Calculated properties

Calculations on Li2PdF4 (P-1) with r²SCAN, of the electrons alone, at long wavelengths yield a refractive index (RI) of 1.530 and a birefringence of 0.165.

Calculations on RbNaSiO₃ (No. 4) with r²SCAN, of the electrons alone, at long wavelengths yield a refractive index (RI) of 1.588 and a birefringence of 0.016.

Calculations on Na₂BeGeO₄ (No. 82) with r²SCAN, of the electrons alone, at long wavelengths yield a refractive index (RI) of 1.661 and a birefringence of 0.015.

Calculations on Mg₂VN₃ (No. 9) with r²SCAN, of the electrons alone, at long wavelengths yield a refractive index (RI) of 2.492 and a birefringence of 0.270.